LAK on r2SCAN geometries gives an O atom (bonded to 4 Zn; 3.55 Å from the defect) at an O vacancy holding two H (charge 0; as two H on metals; the missing O was bonded to 1 Ga and 3 Zn; nearest metals Ga at 1.6 Å, Zn at 2.1 Å, Zn at 2.2 Å, Zn at 3.0 Å and Zn at 3.5 Å) in amorphous Ga-Zn oxide (Ga:Zn = 1:5) (remark: such values missed their lab check; a learned potential made the glass; includes a lasting rearrangement of the glass) a C_Q (e²qQ/h) of ¹⁷O of 3.33 MHz.

PBEsol on HSE06 geometries gives Mg replacing Ga paired with Mn replacing Ga in GaN (charge -1, spin 2, about Cs symmetry, nucleus: Ga with 4 N at 1.92 to 1.96 Å, 3.21 Å from the atom with the most spin, mean of 2 alike) (remark: the isotropic part lacks core polarization) a Fermi contact term for ⁶⁹Ga of 14.7 MHz and an anisotropic part (A∥ − a_iso)/2 of the ⁶⁹Ga hyperfine interaction of 0.81 MHz.

r2SCAN gives GaN (space group P6_3mc) doped with 6.1×10²⁰ cm⁻³ of Pb replacing 1.39% of the Ga atoms (periodically doped with neutral impurities, r2SCAN cell parameters from before doping, excluding SOC) (remark: not checked against measurements; its carriers are neither clearly free nor bound) a computed ε̄_s(maj) − EV of the in-gap Pb s level, majority spin of 1.97 eV, a computed E − EV at the bottom of the majority-spin Pb s gap level of 1.84 eV, a computed top of the majority-spin Pb s impurity band in the band gap, measured from the valence band maximum of 2.02 eV, a fractional occupation of the majority-spin Pb s level within the gap of 99 % and a majority-spin Pb s gap-level weight on Pb of 31 %.

r2SCAN+rVV10 gives α-quartz SiO2(10-10) with 7.6 vicinal silanols per nm², after replacing 5.3 OH per nm² by F (1.31 nm² surface cell) (remark: from a provisional projection) a F-Si ICOHP (avg.), added F attached to 1 Si of -9.17 eV and an ICOBI bond index of the F–Si bonds, averaged over added F with Si coordination number 1 of 0.68.

HISS predicts that Fe replacing Ti in anatase TiO2 [I4_1/amd] (net magnetization 3 μB (q = +1), 4 μB (q = 0)) (remark: the same atoms are lower as another defect; such values missed their lab check) has a photoluminescence linewidth at 0 K for recombination of a conduction-band electron with the defect in charge state +1 of 0.70 eV.

rev-vdW-DF2 predicts that NiCl2* dissociating to NiCl* and Cl* on δ-Ni2Si(100) (b < a < c), Ni-terminated and precovered with 22.9 Ni/nm² (surface cell area 1.05 nm²) (remark: this method missed its lab check on clean surfaces' barriers; a bond is so stretched that an adsorbate may be little more than its pieces; an adsorbed state may be short-lived; it may split as it lands; no saddle was found on the path) has a top of the proposed energy profile, referenced to the adsorbed reactant of 0.00 eV.

G0W0@r2SCAN + r2SCAN relaxation energies predicts that Pt on Si's site in ZrSiO4 [I41/amd] (remark: spin-orbit coupling matters here, and is left out; less sure for a partly filled d or f shell; the host's gap may be too narrow; not converged with the cell's size; not checked against measurements) has a double donor level (2+/+) above Ev of 0.80 eV, a donor level (+/0) above Ev of 1.97 eV, an acceptor level (0/-) above Ev of 3.30 eV and a double acceptor level (-/2-) above Ev of 4.28 eV.

HSE06 predicts that Ga on Zn's site next to interstitial O in InGaZnO4 [P2/m] (with its cations ordered, net spin 0 μB at charge +1 and 1 μB at charge 0, in a metastable form at charge +1) (remark: a lower electronic state was found; one charge is never the lowest (negative U); the pair isn't bound at some charges; one vibration describes it poorly; such values missed their lab check) has an electron–phonon coupling strength (Huang–Rhys factor) in charge state +1, from the geometry of charge state 0 of 78, an accepting-mode phonon energy ħΩ for charge state +1, along the +1/0 configuration coordinate of 34 meV and an accepting-mode phonon energy ħΩ for charge state 0, along the +1/0 configuration coordinate of 32 meV.

r2SCAN-D4/SMD//B3LYP-D4 gives hydrolytic Si–C scission aided by NH3(aq) in the Si(OSiH3)2(OH)-CH3 cluster representing a low-k SiCOH dielectric (microsolvated by 3 extra waters, 1 mol/L etchant, associative route) (remark: this method missed its lab check) a Gibbs free energy of the reactant complex relative to the separated reactants at 25 °C of 9.9 kJ/mol, a free energy of TS1 (Si–O formation with H transfer) relative to the isolated reactants at 25 °C of 59.5 kJ/mol, a relative Gibbs energy of the intermediate adduct (25 °C, separated reactants taken as zero) of 54.0 kJ/mol, a free energy of the second transition state (Si–C bond breaking and hydrogen transfer) relative to the isolated reactants at 25 °C of 149.8 kJ/mol and a G(product complex) − G(separated reactants) at 25 °C of -86.3 kJ/mol.

LAK on r2SCAN geometries predicts that an O atom (neighbours In at 2.14 Å (which has 4 O), In at 2.14 Å (4 O), In at 2.17 Å (6 O), Zn at 2.19 Å (4 O); 1.96 Å from the defect) at an O vacancy holding one H (charge -1; as H on metal; the missing O was bonded to 3 In and 1 Zn; nearest metals In at 2.0 Å, Zn at 2.2 Å, In at 2.3 Å, In at 2.3 Å and Ga at 3.0 Å) in amorphous In-Ga-Zn-O (In:Ga:Zn = 3:1:1) (remark: such values missed their lab check; a learned potential made the glass; it may ionize in a larger cell; metals trap two of the electrons, and in HSE06 such forms are almost never as stable as charge +1; includes a lasting rearrangement of the glass) has a C_Q (e²qQ/h) of ¹⁷O of -2.11 MHz and an EFG asymmetry parameter η of 0.81.

r2SCAN+rVV10 gives polar o-HfO2 with 6.25% of the cations replaced by Lu and 1.56% of the O sites left vacant as compensation (epitaxial constraint: polar phase (001), biaxial strain 0%, orientation of lowest energy for this phase, 1 SQS, Hf30Lu2O63) an effective coordination number of Lu of 6.3, a mean bond distance of Lu to its bonded neighbours of 2.214 Å, an effective coordination number of Hf of 6.7, a mean bond distance of Hf to its bonded neighbours of 2.129 Å, an effective coordination number of O of 3.4 and a mean bond distance of O to its bonded neighbours of 2.132 Å.

TASK gives an O vacancy near the interface of Hf0.5Zr0.5O2/SiO2 on Si(001) (4.6 Å into the amorphous Hf0.5Zr0.5O2 from interface 2, the first interface of SiO2 with Hf0.5Zr0.5O2, at a site bonded to 2 Hf + 1 Zr) (remark: one site in one model; shallow levels aren't counted; a nearby site is lower; a lower state of another sort isn't counted; a lower structure may be missing) a thermodynamically stable charge state with the Fermi level at the Si valence band maximum of 2 e and an equilibrium charge state at EF = EC in Si of 0.00 e.

PBE0-D3(BJ)//ωB97X-D3(BJ) gives the gas-phase dissociative electron attachment e⁻ + La(allyl)3 → La(allyl)2 + allyl⁻ (remark: not checked against measurements) a minimum energy thermochemically required for the reaction at 0 K of 2.46 eV.

transition-state theory on r2SCAN+rVV10 predicts that the reaction N-SiH(NMe2)2* + N → N-SiH(NMe2)(NMeCH2)* + NH (hydrogen abstraction by a radical; following N-H* + SiH(NMe2)3 → N-SiH(NMe2)2* + HNMe2; the grafted Si is bonded to one NH of the surface) on NH2/NH-terminated β-Si3N4(0001) (6.0 and 6.0 nm⁻², respectively) (1.50 nm² supercell) (remark: not checked against measurements; the products lie above the transition state) has a common logarithm of the reaction rate in s⁻¹ per open site under 1 Torr of reactant gas at 100 °C of 2.6, a common logarithm of the reaction rate in s⁻¹ per open site under 1 Torr of reactant gas at 200 °C of 3.1, a common logarithm of the reaction rate in s⁻¹ per open site under 1 Torr of reactant gas at 300 °C of 3.4, a common logarithm of the reaction rate in s⁻¹ per open site under 1 Torr of reactant gas at 400 °C of 3.6, a log_10 k(100 °C) for barrier crossing by the adsorbed reactant (k in s⁻¹) of 8.6 and a log_10 k(200 °C) for barrier crossing by the adsorbed reactant (k in s⁻¹) of 9.5.

HSE06 ΔSCF on r2SCAN+rVV10 geometries gives a surface O atom (bonded to H and Ga, and to Ga of the adsorbate; 0.3 Å below the adsorbate-free surface's top heavy atom) beside the adsorbed product of the step O-GaMe2* + N2O → O-GaMe(OMe)* + N2 (earlier: GaMe3 binds at O-H and loses Me as CH4) on hydroxylated β-Ga2O3(010) at a terminal OH coverage of 5.8 nm⁻² and a bridging OH coverage of 5.8 nm⁻² (surface coverage 0.73 nm⁻²) (remark: its lab check passed, but had no case like this; the product may have lower forms) an O 1s binding energy (referenced to the vacuum level of the adsorbate-free surface, calibrated to one measured line) of 537.91 eV and an O 1s relative binding energy (substrate line set to zero) of 2.15 eV.

r2SCAN with HSE06 band edges gives vanadium replacing Ti in cubic SrTiO3 [Pm-3m] (remark: this method missed its lab check on levels) a 0–0 transition energy for hole capture starting from charge state 0 of 2.24 eV, a lattice relaxation energy for hole capture by the 0 charge state of 0.81 eV, a mean phonon energy ħω for hole capture at q = 0 of 84 meV, a lower bound on the electron–phonon coupling strength (Huang–Rhys S) for hole capture at defect charge 0 of 9.6, a classical barrier ΔEb for non-radiative hole capture in the 0 charge state of 0.64 eV and a 300 K emission peak width (FWHM) for capture of a VBM hole by the 0 charge state of 0.64 eV.

r2SCAN+rVV10 predicts that wurtzite GaN with Be on 25% of the cation sites and Zr on 25% of the cation sites (stress-free, one quasi-random Ga24Be12Zr12N48 cell, lowest unconstrained path found for polarization reversal in 48 formula units) (remark: not checked against measurements) has a switching barrier Eb of 63.9 meV per formula unit.

HSE06-D3(BJ)//r2SCAN+rVV10 gives a neutral Pb atom on Si's site in Cl-covered Si(110) (1.25 nm² cell) (remark: r2SCAN+rVV10 missed its lab check; includes the strain of a crowded layer) a surface segregation energy from the 6th atomic layer, negative if favorable of 0.42 eV, an E(layer 2) − E(layer 6) of -0.02 eV, an E_seg (layer 6 → layer 3), negative if favorable of -0.04 eV and an E(layer 4) − E(layer 6) of -0.04 eV.

PBEsol on r2SCAN geometries gives an Ru atom inserted into amorphous GeO2 (EF = E_CBM − Eg/2) (remark: not checked against measurements; a learned potential made the glass; a higher charge may be more stable) a charge state with the lowest formation energy of 1 e.

r2SCAN gives an O atom (bonded to 4 In; 3.32 Å from the defect) at an O vacancy holding one H (charge +1; as H on metal; the missing O was bonded to 4 In; nearest metals In at 2.2 Å, In at 2.3 Å, In at 2.3 Å, In at 2.6 Å and In at 3.9 Å) in In2O3 (amorphous) (remark: not checked against measurements; a learned potential made the glass; without the cell's charged background, about 0.2 eV higher per unit of positive charge; with the core hole its sign may differ) an initial-state contribution to the O 1s binding energy shift from the average over O atoms in the defect-free film of 0.45 eV and an O 1s BE shift (initial state only, same atom, defective minus pristine) of 0.20 eV.

r2SCAN predicts that a Sb-vacancy complex in Ge (at the measured lattice, charge -3, atom: Ge with 4 Ge at 2.49 to 3.20 Å, 2.0 Å from the defect) has a ground-state Bader charge of Ge of 0.05 e and a Bader charge difference Δq of Ge (defective minus pristine crystal) of 0.05 e.

RPBE//rev-vdW-DF2 predicts that the hfac* + O* → CF3C(O)CC(CF3)O* + OH* step on Rh(100) (hfac: hexafluoroacetylacetonate) (remark: the barrier may be too low, as DFT didn't follow the whole path) has an activation energy relative to the separately adsorbed reactants of 1.19 eV.

HSE06 gives Ta on Sb's site in stibnite Sb2S3 [Pnma] (on the 4c site with 5 S neighbours at a mean 2.70 Å) a shortest Ta–S bond length, q = -2 of 2.38 Å and an off-center displacement of Ta (charge state -2) of 0.21 Å.

CCSD(T)//ωB97X-D3(BJ) predicts that the gas-phase ion-pair formation e⁻ + ScCl2(NMe2) → ScCl(NMe2)⁺ + Cl⁻ + e⁻ (remark: not checked against measurements) has a minimum energy thermochemically required for the reaction at 0 K of 7.95 eV.